Simulation summary

| formula | case | theory | distance from the In atom to its nearest neighbour, As (charge 0) [Å] | displacement of the In atom from the lattice site (charge 0) [Å] |
|---|---|---|---|---|
| gallium monoarsenide (GaAs) | indium substituting for gallium (In_Ga) | DD-RSH-CAM | 2.57 | 0.03 |